Simulation summary

compound  symmetry  functional  remark  E_mix (ref. In2Ga2P3Sb and Al2Ga2P3Sb, both R3m) [meV atom⁻¹]
Al3InGa4P6Sb2  Pm  GFN1-xTB (tight binding)  doubtful: it includes the strain energy of another functional's geometry  -63.93
AlIn3Ga4P6Sb2  Pm  optB88-vdW  doubtful: it includes the strain energy of another functional's geometry  1.919
AlInGa2P3Sb  Pm, monoclinic  optB88-vdW  doubtful: it includes the strain energy of another functional's geometry  -1.305